Simulation summary

When CaLa2Ag6 [No. 191] is calculated with r²SCAN, the states at the Fermi level per eV per atom of its element (Ca 3d) is 0.54, the states at the Fermi level per eV per atom of its element (La 5d) is 1.57, the states at the Fermi level per eV per atom of its element (La 4f) is 0.18 and the states at the Fermi level per eV per atom of its element (Ag 4d) is 0.046.

We ran r²SCAN on Ba2Zn5In3 [No. 115] and found that its states at the Fermi level per eV per atom of its element (Ba 5d) is 0.86, its states at the Fermi level per eV per atom of its element (Zn 3d) is 0.007, its states at the Fermi level per eV per atom of its element (In 5s) is 0.051 and its states at the Fermi level per eV per atom of its element (In 5p) is 0.37.

We ran r²SCAN on Mg3In3Sn [No. 176] and found that its states at the Fermi level per eV per atom of its element (In 5s) is 0.14, its states at the Fermi level per eV per atom of its element (In 5p) is 0.43, its states at the Fermi level per eV per atom of its element (Sn 5s) is 0.10 and its states at the Fermi level per eV per atom of its element (Sn 5p) is 0.47.

When Co3Ta2S8 [No. 55] is calculated with r²SCAN, the states at the Fermi level per eV per atom of its element (Co 3d) is 0.45, the states at the Fermi level per eV per atom of its element (Ta 5d) is 0.24 and the states at the Fermi level per eV per atom of its element (S 3p) is 0.093.

When LaYPS [No. 160] is calculated with r²SCAN, the states at the Fermi level per eV per atom of its element (La 5d) is 0.58, the states at the Fermi level per eV per atom of its element (La 4f) is 0.11, the states at the Fermi level per eV per atom of its element (Y 4d) is 0.48, the states at the Fermi level per eV per atom of its element (P 3p) is 0.070 and the states at the Fermi level per eV per atom of its element (S 3p) is 0.063.

When SrPd2In4 [No. 62] is calculated with r²SCAN, the states at the Fermi level per eV per atom of its element (Sr 4d) is 0.43, the states at the Fermi level per eV per atom of its element (Pd 4d) is 0.18, the states at the Fermi level per eV per atom of its element (In 5s) is 0.074 and the states at the Fermi level per eV per atom of its element (In 5p) is 0.37.

When PrNi2 [No. 227] is calculated with r²SCAN, the states at the Fermi level per eV per atom of its element (Pr 5d) is 0.29 and the states at the Fermi level per eV per atom of its element (Ni 3d) is 0.34.

When CuSbTe3 [No. 11] is calculated with r2SCAN+rVV10, the states at the Fermi level per eV per atom of its element (Cu 3d) is 0.22, the states at the Fermi level per eV per atom of its element (Sb 5s) is 0.036, the states at the Fermi level per eV per atom of its element (Sb 5p) is 0.13, the states at the Fermi level per eV per atom of its element (Te 5s) is 0.016 and the states at the Fermi level per eV per atom of its element (Te 5p) is 0.44.

When Mg3CuGa2 [No. 62] is calculated with r²SCAN, the states at the Fermi level per eV per atom of its element (Cu 3d) is 0.075, the states at the Fermi level per eV per atom of its element (Ga 4s) is 0.051 and the states at the Fermi level per eV per atom of its element (Ga 4p) is 0.52.

When CaScGa2Al2 [No. 164] is calculated with r²SCAN, the states at the Fermi level per eV per atom of its element (Ca 3d) is 0.71, the states at the Fermi level per eV per atom of its element (Sc 3d) is 0.87, the states at the Fermi level per eV per atom of its element (Ga 4s) is 0.037, the states at the Fermi level per eV per atom of its element (Ga 4p) is 0.22 and the states at the Fermi level per eV per atom of its element (Al 3p) is 0.32.

We ran r²SCAN on CuCo2S4 [No. 227] and found that its states at the Fermi level per eV per atom of its element (Cu 3d) is 0.46, its states at the Fermi level per eV per atom of its element (Co 3d) is 0.69 and its states at the Fermi level per eV per atom of its element (S 3p) is 0.52.

When Cu2AgAu2Ga2 [No. 12] is calculated with r²SCAN, the states at the Fermi level per eV per atom of its element (Cu 3d) is 0.090, the states at the Fermi level per eV per atom of its element (Ag 4d) is 0.048, the states at the Fermi level per eV per atom of its element (Au 5d) is 0.076, the states at the Fermi level per eV per atom of its element (Ga 4s) is 0.13 and the states at the Fermi level per eV per atom of its element (Ga 4p) is 0.31.

We ran r²SCAN on La2Cr3Si4 [No. 14] and found that its states at the Fermi level per eV per atom of its element (La 5d) is 0.43, its states at the Fermi level per eV per atom of its element (La 4f) is 0.069, its states at the Fermi level per eV per atom of its element (Cr 3d) is 0.43 and its states at the Fermi level per eV per atom of its element (Si 3p) is 0.21.

When Sc3Rh2Al9 [No. 71] is calculated with r²SCAN, the states at the Fermi level per eV per atom of its element (Sc 3d) is 0.40, the states at the Fermi level per eV per atom of its element (Rh 4d) is 0.34 and the states at the Fermi level per eV per atom of its element (Al 3p) is 0.14.

We ran r²SCAN on AgAu4Bi [No. 191] and found that its states at the Fermi level per eV per atom of its element (Ag 4d) is 0.046, its states at the Fermi level per eV per atom of its element (Au 5d) is 0.078, its states at the Fermi level per eV per atom of its element (Bi 6s) is 0.036 and its states at the Fermi level per eV per atom of its element (Bi 6p) is 0.53.

We ran r²SCAN on Fe4Ni7Cu [P-1] and found that its states at the Fermi level per eV per atom of its element (Fe 3d) is 0.66, its states at the Fermi level per eV per atom of its element (Ni 3d) is 0.61 and its states at the Fermi level per eV per atom of its element (Cu 3d) is 0.23.

We ran r²SCAN on Y2Pd4Al5 [No. 69] and found that its states at the Fermi level per eV per atom of its element (Y 4d) is 0.48, its states at the Fermi level per eV per atom of its element (Pd 4d) is 0.15 and its states at the Fermi level per eV per atom of its element (Al 3p) is 0.27.

We ran r²SCAN on Ca4AgAl3 [No. 25] and found that its states at the Fermi level per eV per atom of its element (Ca 3d) is 0.46, its states at the Fermi level per eV per atom of its element (Ag 4d) is 0.049 and its states at the Fermi level per eV per atom of its element (Al 3p) is 0.66.

We ran r²SCAN on SrRh2Al3 [No. 63] and found that its states at the Fermi level per eV per atom of its element (Sr 4d) is 0.42, its states at the Fermi level per eV per atom of its element (Rh 4d) is 0.31 and its states at the Fermi level per eV per atom of its element (Al 3p) is 0.28.

We ran r²SCAN on Pd2Pt4Au [No. 12] and found that its states at the Fermi level per eV per atom of its element (Pd 4d) is 1.41, its states at the Fermi level per eV per atom of its element (Pt 5d) is 1.74 and its states at the Fermi level per eV per atom of its element (Au 5d) is 0.46.

When Ti2SiN [No. 194] is calculated with r²SCAN, the states at the Fermi level per eV per atom of its element (Ti 3d) is 0.53, the states at the Fermi level per eV per atom of its element (Si 3p) is 0.12 and the states at the Fermi level per eV per atom of its element (N 2p) is 0.049.

We ran r²SCAN on MgV4Ru5 [No. 123] and found that its states at the Fermi level per eV per atom of its element (V 3d) is 1.22 and its states at the Fermi level per eV per atom of its element (Ru 4d) is 0.42.

When ScNi6P4 [P-6m2] is calculated with r²SCAN, the states at the Fermi level per eV per atom of its element (Sc 3d) is 0.38, the states at the Fermi level per eV per atom of its element (Ni 3d) is 0.40 and the states at the Fermi level per eV per atom of its element (P 3p) is 0.27.

When SrNi4Sb12 [No. 204] is calculated with r²SCAN, the states at the Fermi level per eV per atom of its element (Sr 4d) is 0.30, the states at the Fermi level per eV per atom of its element (Ni 3d) is 0.84, the states at the Fermi level per eV per atom of its element (Sb 5s) is 0.12 and the states at the Fermi level per eV per atom of its element (Sb 5p) is 0.46.